Computed values

Task: estimate the r²SCAN result for Rh3HfB in Pm-3m, No. 221.
Answer: wavelength (dip in reflectance) 600 nm and reflectance (dip in reflectance) 42 %

Task: estimate the r²SCAN+U result for NiSrF4 in Cmcm, No. 63.
Answer: energy above hull 54 meV/atom and density 4.50 g/cm³

Q: What does r²SCAN give for TaBa3KO6 in R-3c, No. 167?
A: The field gradient Vzz (K) is -7.42 ×10²¹ V/m², the field gradient's asymmetry (K) is 0.00, the quadrupole coupling size (K) is 10.8 MHz, the highest NQR line (K) is 5.41 MHz, the field gradient Vzz (Ba) is -16.8 ×10²¹ V/m² and the field gradient's asymmetry (Ba) is 0.02.

Task: estimate the r²SCAN result for Ca2Rh4Ga3Sn in P-4m2.
Answer: shear modulus 25.7 GPa, Young's modulus 71.6 GPa, Poisson ratio 0.39, density 7.21 g/cm³, hydrostatic bulk modulus 110 GPa and universal anisotropy index 0.41

Task: estimate the r²SCAN result for SnCuIrNi in F-43m, No. 216.
Answer: theoretical band gap 0.00 eV

Task: estimate the r²SCAN result for Pd3Sn2Se2 in R-3m.
Answer: mean Bader charge (Pd) -0.19 e, mean Bader charge (Sn) 0.76 e and mean Bader charge (Se) -0.48 e

Task: estimate the r²SCAN result for CaAu4Zn2Ga in R-3m.
Answer: unscreened plasma energy of free electrons 6.43 eV, least unscreened plasma energy over polarisations 5.17 eV, lowest plasmon 11.30 eV, plasmonic quality −ε1/ε2 at 633 nm 0.67, sunlight absorbed by an opaque piece 25 % and daylight through a 10 nm film 22 %

Task: estimate the HSE result for Sr2V2O7 (strontium pyrovanadate) in P-1, No. 2.
Answer: theoretical band gap 4.52 eV

Q: What does r²SCAN shifted to the HSE06 gap give for CrYO4F in C2/m, No. 12?
A: The onset of direct absorption at 1 per μm is 4.01 eV, the theoretical onset above band gap is 0.22 eV, the onset of direct absorption at 10 per μm is 4.13 eV, the direct absorption at 589 nm is 0.00 per μm and the efficiency of an ideal solar cell 0.5 μm thick by direct absorption is 0.0 %.

Task: estimate the r²SCAN+U result for Ca3CoSe4O12 in I41/a, No. 88.
Answer: magnetisation 0.11 T

Task: estimate the r²SCAN result for NbPt9Al2 in P4/mmm.
Answer: mean Bader charge (Nb) 1.75 e, mean Bader charge (Pt) -0.66 e and mean Bader charge (Al) 2.11 e

Task: estimate the r²SCAN result for Au2CuMg8 in C2/m, No. 12.
Answer: formation energy -0.29 eV/atom